Relaxed structures from a DFT study of the reaction GeH3SiH3(g) + H* → GeH3* + SiH4(g) (exchange with a surface group; the molecule's Ge atom gives one of its own H atoms to the leaving group, and takes the surface's) at a surface Si atom on H-covered Si(111)

They can include metastable forms, forms that only their symmetry keeps from distorting, and reference structures, such as a clean host or a free molecule. Many lattices were held, and may come from another functional. Learned potentials proposed many of the starting structures, and made any amorphous part.

A slab (1 Ge, 24 H and 73 Si atoms), relaxed in r2SCAN+rVV10 with the first 27 atoms held:
98
Lattice="11.5311 0 0 -5.7655 9.9862 0 0 0 32.5" pbc="T T F"
H 0 0 6
H 3.844 0 6
H 7.687 0 6
H -1.922 3.329 6
H 1.922 3.329 6
H 5.765 3.329 6
H -3.844 6.657 6
H 0 6.657 6
H 3.844 6.657 6
Si 0 0 7.49
Si 3.844 0 7.49
Si 7.687 0 7.49
Si -1.922 3.329 7.49
Si 1.922 3.329 7.49
Si 5.765 3.329 7.49
Si -3.844 6.657 7.49
Si 0 6.657 7.49
Si 3.844 6.657 7.49
Si 0 2.219 8.275
Si 3.844 2.219 8.275
Si 7.687 2.219 8.275
Si -1.922 5.548 8.275
Si 1.922 5.548 8.275
Si 5.766 5.548 8.275
Si -3.844 8.877 8.275
Si 0 8.877 8.275
Si 3.844 8.877 8.275
Si 0 2.219 10.622
Si 3.844 2.219 10.623
Si 7.687 2.219 10.622
Si -1.922 5.546 10.621
Si 1.922 5.547 10.622
Si 5.765 5.547 10.623
Si -3.843 8.876 10.622
Si 0 8.877 10.622
Si 3.844 8.876 10.622
Si 1.922 1.109 11.406
Si 5.766 1.109 11.407
Si 9.61 1.108 11.405
Si 0.001 4.437 11.406
Si 3.844 4.437 11.408
Si 7.687 4.437 11.407
Si -1.92 7.765 11.403
Si 1.922 7.766 11.405
Si 5.766 7.766 11.404
Si 1.924 1.108 13.757
Si 5.768 1.109 13.759
Si 9.611 1.108 13.756
Si 0.001 4.436 13.757
Si 3.844 4.436 13.76
Si 7.688 4.436 13.758
Si -1.92 7.763 13.753
Si 1.923 7.765 13.756
Si 5.768 7.764 13.755
Si -1.92 3.327 14.541
Si 1.922 3.327 14.546
Si 5.767 3.327 14.549
Si -3.84 6.655 14.539
Si 0.002 6.655 14.543
Si 3.845 6.656 14.539
Si -5.763 9.983 14.539
Si -1.919 9.981 14.534
Si 1.924 9.984 14.542
Si -1.922 3.327 16.89
Si 1.92 3.326 16.898
Si 5.767 3.328 16.903
Si -3.84 6.656 16.888
Si 0.002 6.655 16.894
Si 3.845 6.656 16.888
Si -1.92 9.978 16.881
Si 1.923 9.984 16.893
Si 5.766 9.983 16.888
Si 3.843 2.207 17.641
Si -3.842 8.875 17.649
Si -0.002 2.214 17.652
Si 7.691 2.215 17.656
Si -1.92 5.545 17.653
Si 1.927 5.547 17.654
Si 5.768 5.552 17.652
Si 0.001 8.875 17.653
Si 3.846 8.874 17.652
H -0.011 2.207 19.147
H 3.833 2.177 19.135
H -1.924 5.544 19.148
H 1.933 5.558 19.149
H 5.77 5.573 19.147
H -3.839 8.877 19.144
H -0.005 8.884 19.149
H 3.848 8.871 19.148
H 7.7 2.211 19.151
H 1.843 3.155 20.713
H 5.634 3.476 20.678
H 4.929 1.344 21.564
Si 4.905 2.811 21.785
Ge 2.674 3.586 21.919
H 2.631 5.111 21.998
H 5.599 3.114 23.062
H 2.005 3.031 23.176

A slab (1 Ge, 24 H and 73 Si atoms), relaxed in r2SCAN+rVV10 with the first 27 atoms held:
98
Lattice="11.5311 0 0 -5.7655 9.9862 0 0 0 32.5" pbc="T T F"
H 0 0 6
H 3.844 0 6
H 7.687 0 6
H -1.922 3.329 6
H 1.922 3.329 6
H 5.765 3.329 6
H -3.844 6.657 6
H 0 6.657 6
H 3.844 6.657 6
Si 0 0 7.49
Si 3.844 0 7.49
Si 7.687 0 7.49
Si -1.922 3.329 7.49
Si 1.922 3.329 7.49
Si 5.765 3.329 7.49
Si -3.844 6.657 7.49
Si 0 6.657 7.49
Si 3.844 6.657 7.49
Si 0 2.219 8.275
Si 3.844 2.219 8.275
Si 7.687 2.219 8.275
Si -1.922 5.548 8.275
Si 1.922 5.548 8.275
Si 5.766 5.548 8.275
Si -3.844 8.877 8.275
Si 0 8.877 8.275
Si 3.844 8.877 8.275
Si 0 2.218 10.621
Si 3.844 2.221 10.624
Si 7.687 2.219 10.621
Si -1.923 5.544 10.621
Si 1.923 5.547 10.624
Si 5.764 5.546 10.624
Si -3.844 8.877 10.622
Si 0.003 8.879 10.621
Si 3.845 8.877 10.621
Si 1.922 1.11 11.404
Si 5.767 1.112 11.409
Si 9.61 1.109 11.405
Si 0.001 4.435 11.404
Si 3.844 4.438 11.415
Si 7.685 4.435 11.409
Si -1.919 7.765 11.392
Si 1.925 7.767 11.404
Si 5.765 7.766 11.405
Si -1.92 7.765 13.736
Si 1.923 1.108 13.756
Si 5.768 1.114 13.761
Si 9.611 1.108 13.756
Si -0.001 4.432 13.755
Si 3.844 4.438 13.771
Si 7.683 4.432 13.761
Si 1.927 7.77 13.755
Si 5.768 7.766 13.756
Si 7.689 0.002 14.545
Si 9.608 3.326 14.543
Si -3.836 6.656 14.523
Si 0.003 6.656 14.518
Si -5.764 9.985 14.54
Si -1.918 9.978 14.522
Si 1.919 3.326 14.55
Si 5.762 3.328 14.571
Si 3.845 6.66 14.551
Si 7.687 0.003 16.895
Si 1.919 3.302 16.908
Si 5.757 3.33 16.932
Si 9.605 3.328 16.894
Si -3.834 6.658 16.864
Si 0.004 6.656 16.863
Si 3.867 6.671 16.91
Si -5.761 9.983 16.89
Si -1.919 9.975 16.863
Si 1.945 5.535 17.626
Si -1.915 5.552 17.639
Si -3.835 8.87 17.639
Si 0 8.87 17.64
Si -0.013 2.211 17.665
Si 3.841 2.189 17.668
Si 7.688 2.219 17.669
Si 5.791 5.558 17.668
Si 3.845 8.891 17.665
H -1.914 5.569 19.134
H 1.479 5.8 19.135
H -3.825 8.865 19.134
H -0.015 8.862 19.135
H 3.819 2.081 19.154
H -0.017 2.203 19.159
H 7.711 2.21 19.163
H 5.877 5.619 19.155
H 3.852 8.897 19.159
Ge 2.881 4.977 19.994
H 1.674 4.28 20.714
H 2.845 6.344 20.764
H 5.523 2.409 20.957
H 6.418 4.601 21.478
Si 5.554 3.499 21.956
H 4.173 4.01 22.17
H 6.071 2.981 23.244

A slab (1 Ge, 24 H and 73 Si atoms), relaxed in r2SCAN+rVV10 with the first 27 atoms held:
98
Lattice="11.5311 0 0 -5.7655 9.9862 0 0 0 32.5" pbc="T T F"
H 0 0 6
H 3.844 0 6
H 7.687 0 6
H -1.922 3.329 6
H 1.922 3.329 6
H 5.765 3.329 6
H -3.844 6.657 6
H 0 6.657 6
H 3.844 6.657 6
Si 0 0 7.49
Si 3.844 0 7.49
Si 7.687 0 7.49
Si -1.922 3.329 7.49
Si 1.922 3.329 7.49
Si 5.765 3.329 7.49
Si -3.844 6.657 7.49
Si 0 6.657 7.49
Si 3.844 6.657 7.49
Si 0 2.219 8.275
Si 3.844 2.219 8.275
Si 7.687 2.219 8.275
Si -1.922 5.548 8.275
Si 1.922 5.548 8.275
Si 5.766 5.548 8.275
Si -3.844 8.877 8.275
Si 0 8.877 8.275
Si 3.844 8.877 8.275
Si 0 2.218 10.621
Si 3.844 2.221 10.624
Si 7.687 2.219 10.622
Si -1.924 5.545 10.622
Si 1.923 5.546 10.624
Si 5.764 5.547 10.624
Si -3.844 8.878 10.621
Si 0.002 8.879 10.622
Si 3.845 8.877 10.621
Si 1.923 1.111 11.406
Si 5.766 1.112 11.41
Si 9.61 1.109 11.405
Si 0.001 4.435 11.404
Si 3.844 4.438 11.416
Si 7.685 4.435 11.41
Si -1.921 7.766 11.395
Si 1.924 7.767 11.402
Si 5.767 7.767 11.405
Si -1.921 7.766 13.74
Si 1.924 1.109 13.758
Si 5.767 1.115 13.763
Si 9.61 1.109 13.756
Si 0 4.433 13.755
Si 3.844 4.438 13.773
Si 7.683 4.433 13.763
Si 1.926 7.769 13.752
Si 5.767 7.766 13.755
Si 7.688 -0.001 14.54
Si 9.609 3.327 14.543
Si -3.838 6.657 14.528
Si 0.002 6.657 14.518
Si 3.844 6.661 14.549
Si -5.764 9.985 14.541
Si -1.919 9.98 14.53
Si 1.92 3.327 14.555
Si 5.763 3.329 14.574
Si 1.921 3.301 16.915
Si 5.761 3.329 16.937
Si 9.607 3.327 16.893
Si -3.834 6.658 16.873
Si 0.001 6.654 16.863
Si 3.863 6.671 16.907
Si -5.761 9.983 16.891
Si -1.918 9.978 16.874
Si 1.921 9.984 16.889
Si -1.915 5.548 17.645
Si 1.943 5.534 17.629
Si -3.837 8.871 17.644
Si 0.002 8.867 17.642
Si -0.013 2.21 17.667
Si 3.845 2.193 17.679
Si 7.693 2.211 17.663
Si 5.786 5.56 17.669
Si 3.845 8.89 17.663
H -1.906 5.563 19.14
H 1.422 5.812 19.136
H -3.832 8.865 19.139
H -0.004 8.859 19.137
H 3.829 2.105 19.167
H -0.025 2.199 19.161
H 7.727 2.184 19.156
H 5.855 5.629 19.157
H 3.847 8.901 19.157
Ge 2.822 5.065 20.001
H 5.626 3.132 20.747
H 1.63 4.362 20.739
H 2.751 6.45 20.731
H 7.621 4.488 20.964
Si 6.378 4.046 21.639
H 5.539 5.228 21.951
H 6.724 3.34 22.895

A slab (1 Ge, 24 H and 73 Si atoms), relaxed in r2SCAN+rVV10 with the first 27 atoms held:
98
Lattice="11.5311 0 0 -5.7655 9.9862 0 0 0 32.5" pbc="T T F"
H 0 0 6
H 3.844 0 6
H 7.687 0 6
H -1.922 3.329 6
H 1.922 3.329 6
H 5.765 3.329 6
H -3.844 6.657 6
H 0 6.657 6
H 3.844 6.657 6
Si 0 0 7.49
Si 3.844 0 7.49
Si 7.687 0 7.49
Si -1.922 3.329 7.49
Si 1.922 3.329 7.49
Si 5.765 3.329 7.49
Si -3.844 6.657 7.49
Si 0 6.657 7.49
Si 3.844 6.657 7.49
Si 0 2.219 8.275
Si 3.844 2.219 8.275
Si 7.687 2.219 8.275
Si -1.922 5.548 8.275
Si 1.922 5.548 8.275
Si 5.766 5.548 8.275
Si -3.844 8.877 8.275
Si 0 8.877 8.275
Si 3.844 8.877 8.275
Si 0.001 2.219 10.622
Si 3.845 2.219 10.622
Si 7.687 2.219 10.623
Si -1.923 5.546 10.622
Si 1.923 5.547 10.623
Si 5.766 5.548 10.623
Si -3.842 8.876 10.62
Si 0 8.878 10.622
Si 3.844 8.876 10.623
Si 1.923 1.108 11.403
Si 5.766 1.11 11.409
Si 9.61 1.109 11.406
Si 0 4.438 11.406
Si 3.845 4.437 11.409
Si 7.687 4.437 11.41
Si -1.921 7.766 11.404
Si 1.922 7.766 11.404
Si 5.768 7.767 11.404
Si 1.925 1.107 13.753
Si 5.768 1.11 13.762
Si 9.611 1.109 13.758
Si 0.002 4.437 13.757
Si 3.847 4.437 13.761
Si 7.688 4.435 13.763
Si -1.92 7.764 13.754
Si 1.923 7.765 13.754
Si 5.768 7.765 13.754
Si -1.919 3.327 14.546
Si 1.924 3.325 14.538
Si -3.842 6.656 14.542
Si 0.002 6.657 14.54
Si 3.846 6.659 14.537
Si -5.761 9.984 14.539
Si -1.919 9.982 14.54
Si 1.924 9.983 14.541
Si 5.767 3.327 14.558
Si 0.003 -0.001 16.89
Si -1.918 3.328 16.898
Si 1.925 3.329 16.887
Si 5.767 3.326 16.915
Si -3.84 6.657 16.893
Si 0.005 6.655 16.89
Si 3.843 6.657 16.886
Si -1.919 9.983 16.89
Si 1.924 9.982 16.89
Si 0.006 2.218 17.654
Si 3.84 2.212 17.658
Si 7.695 2.211 17.658
Si -1.917 5.548 17.655
Si 1.927 5.545 17.658
Si 5.766 5.554 17.653
Si -3.841 8.876 17.653
Si 0.003 8.874 17.653
Si 3.848 8.875 17.652
H -1.92 5.555 19.149
H 5.753 5.59 19.149
H -3.841 8.876 19.148
H 0.003 8.876 19.149
H 3.851 8.882 19.147
H 0.009 2.214 19.15
H 3.826 2.194 19.153
H 7.713 2.185 19.152
Ge 1.928 5.518 20.034
H 2.956 4.51 20.55
H 0.55 5.119 20.562
H 2.281 6.897 20.593
H 5.686 3.292 20.786
H 7.776 4.512 20.823
Si 6.575 4.144 21.61
H 5.853 5.375 22.01
H 6.99 3.397 22.821

A slab (1 Ge, 24 H and 73 Si atoms), relaxed in r2SCAN+rVV10 with the first 27 atoms held:
98
Lattice="11.5311 0 0 -5.7655 9.9862 0 0 0 32.5" pbc="T T F"
H 0 0 6
H 3.844 0 6
H 7.687 0 6
H -1.922 3.329 6
H 1.922 3.329 6
H 5.765 3.329 6
H -3.844 6.657 6
H 0 6.657 6
H 3.844 6.657 6
Si 0 0 7.49
Si 3.844 0 7.49
Si 7.687 0 7.49
Si -1.922 3.329 7.49
Si 1.922 3.329 7.49
Si 5.765 3.329 7.49
Si -3.844 6.657 7.49
Si 0 6.657 7.49
Si 3.844 6.657 7.49
Si 0 2.219 8.275
Si 3.844 2.219 8.275
Si 7.687 2.219 8.275
Si -1.922 5.548 8.275
Si 1.922 5.548 8.275
Si 5.766 5.548 8.275
Si -3.844 8.877 8.275
Si 0 8.877 8.275
Si 3.844 8.877 8.275
Si -0.001 2.217 10.622
Si 3.845 2.217 10.622
Si 7.686 2.219 10.622
Si -1.924 5.546 10.623
Si 1.922 5.547 10.621
Si 5.765 5.548 10.622
Si -3.842 8.875 10.622
Si 0 8.877 10.623
Si 3.843 8.875 10.621
Si 1.923 1.107 11.404
Si 5.766 1.108 11.405
Si 9.608 1.108 11.404
Si -0.001 4.437 11.405
Si 3.844 4.436 11.405
Si 7.686 4.437 11.405
Si -1.92 7.765 11.406
Si 1.922 7.766 11.406
Si 5.765 7.767 11.403
Si 1.922 1.106 13.755
Si 5.766 1.106 13.757
Si 9.607 1.107 13.755
Si -0.001 4.435 13.758
Si 3.842 4.435 13.755
Si 7.684 4.435 13.756
Si -1.922 7.764 13.756
Si 1.92 7.765 13.758
Si 5.767 7.766 13.754
Si 1.919 3.324 14.539
Si 5.764 3.325 14.541
Si 9.607 3.325 14.539
Si -0.001 6.655 14.545
Si 3.845 6.654 14.538
Si 7.686 6.654 14.54
Si -1.922 9.984 14.541
Si 1.922 9.984 14.542
Si 5.766 9.983 14.539
Si 1.92 3.32 16.89
Si 5.763 3.325 16.892
Si 9.605 3.324 16.887
Si -0.006 6.654 16.899
Si 3.847 6.656 16.887
Si 7.686 6.655 16.891
Si -1.923 9.984 16.89
Si 1.92 9.982 16.895
Si 5.764 9.983 16.889
Si 1.925 5.543 17.633
Si -0.004 2.215 17.651
Si 3.844 2.216 17.655
Si 7.685 2.215 17.655
Si -1.927 5.54 17.654
Si 5.766 5.545 17.652
Si -3.845 8.874 17.652
Si -0.004 8.875 17.657
Si 3.844 8.873 17.654
H -0.006 2.214 19.146
H -1.938 5.531 19.149
H 1.943 5.541 19.128
H 5.766 5.546 19.148
H -3.846 8.875 19.147
H 3.85 8.871 19.149
H 3.843 2.216 19.151
H 7.685 2.222 19.15
H -0.009 8.887 19.152
H -0.095 6.417 20.777
H 1.977 7.631 20.986
H 1.604 3.437 21.051
H 3.717 4.689 21.264
Si 1.114 6.602 21.617
Ge 2.301 4.555 21.823
H 0.692 7.089 22.954
H 2.406 4.123 23.284

A slab (1 Ge, 24 H and 73 Si atoms), relaxed in r2SCAN+rVV10 with the first 27 atoms held:
98
Lattice="11.5311 0 0 -5.7655 9.9862 0 0 0 32.5" pbc="T T F"
H 0 0 6
H 3.844 0 6
H 7.687 0 6
H -1.922 3.329 6
H 1.922 3.329 6
H 5.765 3.329 6
H -3.844 6.657 6
H 0 6.657 6
H 3.844 6.657 6
Si 0 0 7.49
Si 3.844 0 7.49
Si 7.687 0 7.49
Si -1.922 3.329 7.49
Si 1.922 3.329 7.49
Si 5.765 3.329 7.49
Si -3.844 6.657 7.49
Si 0 6.657 7.49
Si 3.844 6.657 7.49
Si 0 2.219 8.275
Si 3.844 2.219 8.275
Si 7.687 2.219 8.275
Si -1.922 5.548 8.275
Si 1.922 5.548 8.275
Si 5.766 5.548 8.275
Si -3.844 8.877 8.275
Si 0 8.877 8.275
Si 3.844 8.877 8.275
Si 0 2.216 10.621
Si 3.845 2.217 10.623
Si 7.687 2.218 10.622
Si -1.923 5.546 10.622
Si 1.922 5.547 10.622
Si 5.765 5.548 10.622
Si -3.843 8.875 10.622
Si 0.001 8.877 10.623
Si 3.845 8.876 10.621
Si 1.923 1.107 11.405
Si 5.767 1.108 11.405
Si 9.609 1.108 11.405
Si -0.001 4.436 11.403
Si 3.844 4.437 11.406
Si 7.687 4.437 11.405
Si -1.919 7.765 11.403
Si 1.924 7.767 11.406
Si 5.765 7.766 11.406
Si 1.923 1.108 13.756
Si 5.768 1.106 13.756
Si 9.609 1.107 13.756
Si -0.002 4.434 13.754
Si 3.843 4.436 13.757
Si 7.687 4.435 13.756
Si -1.921 7.764 13.751
Si 1.923 7.765 13.757
Si 5.766 7.765 13.757
Si 1.919 3.327 14.539
Si 5.767 3.326 14.541
Si 9.609 3.325 14.541
Si -3.842 6.655 14.539
Si 0 6.654 14.536
Si 3.845 6.653 14.545
Si -5.764 9.983 14.54
Si -1.921 9.982 14.536
Si 1.924 9.984 14.543
Si 1.918 3.327 16.888
Si 5.767 3.327 16.891
Si 9.607 3.324 16.891
Si -3.84 6.655 16.889
Si -0.001 6.651 16.886
Si 3.844 6.653 16.897
Si -1.92 9.98 16.883
Si 1.922 9.981 16.896
Si 5.766 9.983 16.891
Si 3.842 2.214 17.635
Si -0.001 2.215 17.652
Si 7.686 2.214 17.656
Si -1.92 5.543 17.651
Si 1.92 5.545 17.654
Si 5.772 5.546 17.651
Si -3.841 8.875 17.65
Si -0.001 8.869 17.651
Si 3.845 8.873 17.657
H 0.002 2.214 19.147
H 3.832 2.199 19.128
H -1.917 5.545 19.147
H 5.788 5.549 19.145
H 1.907 5.552 19.148
H -3.836 8.878 19.146
H -0.004 8.865 19.147
H 7.686 2.22 19.152
H 3.848 8.873 19.152
H 4.042 4.587 20.713
H 5.214 1.015 20.93
H 2.141 3.074 21.15
Ge 3.462 3.593 21.717
Si 4.98 1.831 22.147
H 6.275 2.396 22.6
H 3.159 4.35 23.01
H 4.44 0.957 23.217

A slab (1 Ge, 24 H and 73 Si atoms), relaxed in r2SCAN+rVV10 with the first 27 atoms held:
98
Lattice="11.5311 0 0 -5.7655 9.9862 0 0 0 32.5" pbc="T T F"
H 0 0 6
H 3.844 0 6
H 7.687 0 6
H -1.922 3.329 6
H 1.922 3.329 6
H 5.765 3.329 6
H -3.844 6.657 6
H 0 6.657 6
H 3.844 6.657 6
Si 0 0 7.49
Si 3.844 0 7.49
Si 7.687 0 7.49
Si -1.922 3.329 7.49
Si 1.922 3.329 7.49
Si 5.765 3.329 7.49
Si -3.844 6.657 7.49
Si 0 6.657 7.49
Si 3.844 6.657 7.49
Si 0 2.219 8.275
Si 3.844 2.219 8.275
Si 7.687 2.219 8.275
Si -1.922 5.548 8.275
Si 1.922 5.548 8.275
Si 5.766 5.548 8.275
Si -3.844 8.877 8.275
Si 0 8.877 8.275
Si 3.844 8.877 8.275
Si 0 2.218 10.622
Si 3.844 2.218 10.623
Si 7.687 2.219 10.623
Si -1.922 5.547 10.622
Si 1.922 5.547 10.622
Si 5.766 5.547 10.622
Si -3.843 8.875 10.621
Si 0 8.877 10.622
Si 3.844 8.876 10.622
Si 1.922 1.107 11.404
Si 5.766 1.108 11.407
Si 9.61 1.109 11.406
Si 0 4.437 11.405
Si 3.844 4.437 11.406
Si 7.688 4.438 11.407
Si -1.921 7.766 11.404
Si 1.923 7.766 11.405
Si 5.767 7.767 11.405
Si 1.923 1.105 13.755
Si 5.767 1.108 13.758
Si 9.61 1.107 13.757
Si 0 4.436 13.755
Si 3.844 4.436 13.756
Si 7.689 4.437 13.757
Si -1.922 7.766 13.755
Si 1.923 7.765 13.756
Si 5.768 7.764 13.755
Si -1.921 3.326 14.542
Si 1.923 3.324 14.536
Si 5.767 3.327 14.542
Si -3.841 6.655 14.543
Si 0 6.656 14.537
Si 3.847 6.656 14.538
Si -5.764 9.983 14.541
Si -1.92 9.984 14.543
Si 1.923 9.983 14.543
Si -1.92 3.326 16.893
Si 1.924 3.322 16.884
Si 5.768 3.326 16.893
Si -3.842 6.654 16.894
Si 0 6.655 16.885
Si 3.847 6.655 16.888
Si -5.764 9.982 16.892
Si -1.919 9.983 16.894
Si 1.924 9.982 16.893
Si 1.923 5.542 17.631
Si 0.003 2.216 17.651
Si 3.846 2.217 17.653
Si 7.69 2.215 17.653
Si -1.918 5.545 17.654
Si 5.767 5.545 17.653
Si -3.842 8.874 17.653
Si 0.003 8.871 17.654
Si 3.846 8.872 17.654
H 0.008 2.218 19.147
H 3.84 2.222 19.149
H 7.689 2.215 19.149
H -1.913 5.546 19.149
H 1.921 5.54 19.123
H 5.765 5.546 19.149
H -3.843 8.874 19.149
H 0.004 8.867 19.15
H 3.846 8.87 19.15
H 3.284 6.373 21.382
H 2.061 4.229 21.473
H 0.816 6.361 21.494
Ge 2.079 5.664 21.997
Si 2.187 5.697 24.358
H 3.425 5.022 24.817
H 1.015 4.992 24.933
H 2.192 7.096 24.851

A slab (1 Ge, 20 H and 72 Si atoms), relaxed in r2SCAN+rVV10 with the first 27 atoms held:
93
Lattice="11.5311 0 0 -5.7655 9.9862 0 0 0 32.5" pbc="T T F"
H 0 0 6
H 3.844 0 6
H 7.687 0 6
H -1.922 3.329 6
H 1.922 3.329 6
H 5.765 3.329 6
H -3.844 6.657 6
H 0 6.657 6
H 3.844 6.657 6
Si 0 0 7.49
Si 3.844 0 7.49
Si 7.687 0 7.49
Si -1.922 3.329 7.49
Si 1.922 3.329 7.49
Si 5.765 3.329 7.49
Si -3.844 6.657 7.49
Si 0 6.657 7.49
Si 3.844 6.657 7.49
Si 0 2.219 8.275
Si 3.844 2.219 8.275
Si 7.687 2.219 8.275
Si -1.922 5.548 8.275
Si 1.922 5.548 8.275
Si 5.766 5.548 8.275
Si -3.844 8.877 8.275
Si 0 8.877 8.275
Si 3.844 8.877 8.275
Si 0.001 2.218 10.622
Si 3.845 2.218 10.622
Si 7.688 2.218 10.622
Si -1.921 5.546 10.622
Si 1.923 5.546 10.622
Si 5.766 5.547 10.622
Si -3.842 8.874 10.621
Si 0.001 8.876 10.622
Si 3.844 8.876 10.622
Si 1.923 1.107 11.403
Si 5.767 1.108 11.407
Si 9.61 1.108 11.406
Si 0.001 4.436 11.406
Si 3.845 4.437 11.406
Si 7.689 4.437 11.407
Si -1.92 7.765 11.404
Si 1.923 7.766 11.406
Si 5.767 7.766 11.403
Si 1.925 1.106 13.753
Si 5.769 1.107 13.758
Si 9.611 1.107 13.757
Si 0.002 4.435 13.757
Si 3.846 4.436 13.756
Si 7.691 4.435 13.758
Si -1.92 7.764 13.754
Si 1.924 7.765 13.757
Si 5.769 7.764 13.753
Si -1.918 3.325 14.544
Si 1.925 3.324 14.538
Si 5.768 3.326 14.543
Si -3.841 6.654 14.539
Si 0.002 6.655 14.54
Si 3.848 6.655 14.538
Si -5.762 9.983 14.537
Si -1.918 9.982 14.539
Si 1.925 9.983 14.543
Si -1.919 3.325 16.894
Si 1.926 3.325 16.887
Si 5.768 3.325 16.895
Si -3.842 6.654 16.889
Si 0.004 6.651 16.89
Si 3.845 6.653 16.888
Si -5.761 9.982 16.886
Si -1.918 9.98 16.888
Si 1.925 9.981 16.895
Si -3.84 8.873 17.649
Si 0.006 2.215 17.651
Si 3.846 2.212 17.651
Si 7.691 2.214 17.655
Si -1.92 5.544 17.654
Si 1.926 5.542 17.655
Si 5.768 5.545 17.653
Si 0.003 8.87 17.654
Si 3.85 8.872 17.651
H 0.009 2.211 19.147
H 3.845 2.201 19.146
H -1.929 5.547 19.148
H 5.769 5.551 19.149
H -3.841 8.874 19.144
H -0.001 8.87 19.149
H 3.858 8.879 19.146
H 7.692 2.214 19.15
Ge 1.936 5.53 20.031
H 2.979 4.543 20.554
H 0.567 5.115 20.571
H 2.269 6.918 20.576
